crystal, symmetry, system, method, result
ZrAs₂Se₅, P-1, -, r2SCAN+rVV10, computed band gap 0.4 eV
Ca2Hf7O16, R-3, -, r²SCAN, energy of formation -3.7 eV/atom
technetium zinc silicide Tc₂ZnSi₃, Amm2, -, "r2SCAN, under hydrostatic pressure", bulk modulus under hydrostatic pressure 219 GPa
Sb₂PoTe₂, R-3m, start: HSE06, G0W0@HSE06 with spin-orbit coupling, margin of the class by G0W0 0.26 eV; inversion energy by G0W0 (negative if inverted) -0.26 eV; lasting inversion energy by G0W0 -0.26 eV
Ni2N3O3F7, Cm, -, r2SCAN+rVV10, energy of formation -1.2 eV/atom
cobalt tin niobium oxide CoSnNbO₆, P-31m, -, r2SCAN+U+rVV10, energy of formation -2.0 eV/atom
cobalt chromite spinel, -, -, r²SCAN, shear modulus 83 GPa; Young's modulus 218 GPa
scandium tungsten germanide ScWGe₂, Pnma, -, r²SCAN, net moment 0.0 μB/atom
Ga₂Mg₂AgNOF₁₂, Cm, -, r²SCAN, energy of formation -2.6 eV/atom
SiB2O5, Pbam, "ion: O, by: vacancy, directions: 1", a learned potential (on structures that it relaxed and DFT didn't), "migration barrier for O by vacancies along the easiest path, by a learned potential 2.81 eV"
Ti-Mn compound Ti₄Mn, P2₁3, -, r²SCAN, shear modulus 24 GPa; Young's modulus 66 GPa
manganese titanium nitride Mn₂Ti₃N₅, I4/mmm, -, r²SCAN, largest atomic moment 3.33 μB; magnetisation 0.00 T; size of the spin polarisation at Fermi level 0.00 %; lead of parallel spins over the best other order -58.7 meV per magnetic atom
Mn₂SiN, P6₃/mmc, "double counting: fixed, bands: pbesol, kelvin: 600", PBEsol+DMFT at 600 K with a fixed double counting, "magnetic ions' share of the states at the poorer edge of the gap by DMFT, taken as 0 if there is no gap or a wide band sets it 0.00 %; mean lasting moment of the Mn atoms by DMFT 2.42 μB"
nickel hafnium zirconium sulfide Ni₂HfZrS₆, R3m, -, r2SCAN+rVV10, computed band gap 0.0 eV
Sr-Cr-Ga compound SrCr₃Ga₅, P4/nmm, -, r²SCAN, largest atomic moment 3.43 μB; magnetisation 0.00 T; size of the spin polarisation at Fermi level 0.00 %; lead of parallel spins over the best other order -205 meV per magnetic atom
palladium silicide PdSi₃, Pmc2₁, ISPIN = 1, r²SCAN, density 4.45 g/cm³; cohesive energy 4.75 eV/atom; states at Fermi level 0.088 per eV per atom